Compound; Symmetry; System; Method; Surface energy per unit area [J m⁻²]
SnHgBa; P6₃/mmc; (10-11) facet, top layer half a plane of Ba, then Hg; r²SCAN; 0.59
perovskite CrScO₃; -; (100) facet, top layer 2 O, then ScO; r2SCAN+U; 1.91
La₄As₂O₃S₆; Iba2; (100) facet, top layer AsS, then S, S and La; r²SCAN; 0.59
Al₆Fe; Cmcm; (111) facet, top layer Al, then Al and Al; r²SCAN; 1.18
Cd₄CsAs₃; P4/mmm; (102) facet, top layer Cd, then Cd and As; r2SCAN+rVV10; 0.46
Y3RuPd2; P4/mmm; (100) surface, ending in half a plane of RuPd2 over 3 Y; r²SCAN; 1.57
WSnO₄; Pnna; (100) facet, top layer 2 O, then 2 O and W; r²SCAN; 0.40
VTiY₂O₆; P2₁/c; (111) facet, top layer 3 O, then O; r2SCAN+U; 1.44